DFT results

CdSbSe2Cl in C2/m
functional: GGA-PBEsol
conduction-band effective mass: 0.25 mₑ